## ScSbS3 [P2_1/m], isolated sheet, 2 layers
DFT-LDA results
valence band maximum below the vacuum level: 5.87 eV

## ordered In0.5Al0.5Se [P-1], (110) facet, 14.1 Å film
hybrid DFT (HSE06) results
valence band maximum below the vacuum level: 5.19 eV

## ordered BiSbSe1.5Te1.5, S on the Se site (3-fold site) in a sheet, 1 in 6
HISS results
remark: doubtful
valence band maximum below the vacuum level: 5.97 eV

## Sr2OsH6 [Fm-3m], (110) surface, 8.0 Å film
hybrid DFT (HSE06) results
valence band maximum below the vacuum level: 4.43 eV